At the DD-r²SCAN level, a substitutional Au impurity complexed with a substitutional Se impurity in Si (μ_tot(q = +1) = 2 μB, μ_tot(q = 0) = 1 μB) (remark: the spin is unsure) shows a configuration-coordinate difference ΔQ between the q = +1 and q = 0 equilibrium geometries of 2.52 amu^½ Å and a maximum displacement of any atom between the q = +1 and q = 0 geometries of 0.13 Å. At the LAK on r²SCAN geometries level, an In atom (bonded to 6 O; 3.12 Å from the defect) at interstitial H (charge +1; as a hydroxyl; nearest metals In at 2.5 Å, In at 2.6 Å, In at 2.6 Å, In at 2.8 Å and In at 3.1 Å) in amorphous In-Ga-Zn oxide (In:Ga:Zn = 10:1:1) (remark: such values missed their lab check, which had only other elements; a learned potential made the glass; includes a lasting rearrangement of the glass; the sign means little, as η is near 1) shows an indium-115 quadrupolar coupling C_Q of -164 MHz. At the DFT (r2SCAN) level, monoclinic (P21/c) HfO2 with Y on 6.25% of the cation sites and Mo on 3.12% of the cation sites (stress-free, one quasi-random Hf29Y2MoO64 cell) shows an ε_r^S (static, mean) of 18.6, a lowest principal static dielectric constant at constant strain of 15.0, an intermediate principal value of the clamped static dielectric tensor of 19.3 and a highest principal static k value at fixed strain of 21.5. At the DD-PBE0 on HSE06 geometries level, Si at the Hf position complexed with W at the Hf position in ordered Hf0.5Zr0.5O2 (Pc, No. 7) (polar orthorhombic phase, Hf and Zr in alternate (001) planes, charge -1, spin 3/2, about C1 symmetry, nucleus: Zr with 7 O at 2.06 to 2.30 Å, 3.34 Å from the atom with the most spin) shows a site spin magnetisation (Voronoi-cell integration) of 0.014 electrons. According to B3LYP-D4/C-PCM, the second transition state in the aqueous oxidation of the Si-Si bond of SiF-Si at a corner of a ten-atom cage cut from silicon and capped with H, as on a (111) face (a cluster model of silicon) by HO2⁻ (3 further explicit waters, etchant at 1 mol/L, multistep oxidation; at this point: Si-O forms, Si-Si breaks, O-O breaks and H transfer) has a Si–Si_LG distance (LG: leaving group) of 2.452 Å, an absolute value of the imaginary frequency of 297 1/cm, a forming Si–O bond distance of 2.406 Å and an angle between the forming bond and the leaving-group bond of 43 degrees. At the LAK on r²SCAN geometries level, a Ga atom (bonded to 5 O; 2.47 Å from the defect) at interstitial H (charge -1; as a hydroxyl; nearest metals Ga at 2.5 Å, In at 2.7 Å, Ga at 2.7 Å, Ga at 2.9 Å and Ga at 2.9 Å) in amorphous In-Ga oxide (In:Ga = 1:5) (remark: such values missed their lab check; a learned potential made the glass; metals trap two of the electrons, and in HSE06 such forms are almost never as stable as charge +1) shows a ⁷¹Ga quadrupole coupling constant (C_Q) of 6.5 MHz. At the rev-vdW-DF2 level, the band of the Al-C stretch of CH3 bonded to Al (one mode per cell) at the reacting site after the step AlMe3 → AlMe2* + Me* on bare Mo(110) surface (1.1 nm² per periodic cell) (remark: not checked against measurements; the product may have lower forms) shows an out-of-plane IR intensity per cell of 13 km/mol. According to r²SCAN on HSE06 geometries, Lu at the Hf position complexed with Lu at the Hf position in monoclinic HfO2 (P21/c, No. 14) (charge -1, spin 1/2, about C1 symmetry, nucleus: Lu with 7 O at 2.16 to 2.29 Å, part of the defect, 2.23 Å from the atom with the most spin) (remark: this charge is never the stable one; the isotropic part lacks core polarization) has an A_iso(¹⁷⁵Lu) of -24.8 MHz and an anisotropic ¹⁷⁵Lu hyperfine constant b (A∥ = a + 2b) of 1.87 MHz. At the r²SCAN on HSE06 geometries level, Ag at the Zn position complexed with a vacancy on the Zn sublattice in ZnO (charge +1, spin 1, about C1 symmetry, nucleus: O with 3 Zn at 2.02 to 2.03 Å, 3.65 Å from the atom with the most spin) (remark: the ground state is unsure; in a test radical the isotropic part was over 25% off the all-electron value) shows an isotropic part of the ¹⁷O hyperfine tensor of -31.4 MHz and a ¹⁷O anisotropic HFCC A_aniso (A∥ = A_iso + 2A_aniso) of -37.7 MHz. At the ωB97M(2) with measured sublimation enthalpies level, the reaction 1/4 [CuCl]4(g) + SiH(CH3)3(g) → Cu(s) + SiCl(CH3)3(g) + 1/2 H2(g) (remark: the same calculation in ωB97M-V missed its lab check) shows a change in enthalpy on reaction, ΔH, at 298 K of -0.82 eV. At the HISS level, a Si dangling bond (backed by three Si, a centre of the Pb family) near the interface of SiO2 on biaxially strained Si0.75Ge0.25(110) (in-plane lattice constant of Si) (0.9 Å into the Si0.75Ge0.25 from interface 1, total charge 0, reaction: Si• + H2S → Si-SH + H) (remark: one path at one site in one model; the bonds that change differ from those named; the released atom ends up bonded, not free; not checked against measurements) shows a ΔE_TS vs. DB⁰ + H2S(g) of 1.31 eV. At the LAK on r²SCAN geometries level, a Zn atom (bonded to 4 O; 2.99 Å from the defect) at an O vacancy holding two H (charge 0; as two H on metals; the missing O was bonded to 4 Zn; nearest metals Zn at 1.8 Å, Zn at 2.1 Å, Zn at 2.4 Å, Zn at 2.8 Å and Ga at 3.4 Å) in a-In–Ga–Zn–O with cation ratio In:Ga:Zn = 1:3:6 (remark: such values missed their lab check; a learned potential made the glass) shows a QCC C_Q for Zn-67 of 19.2 MHz.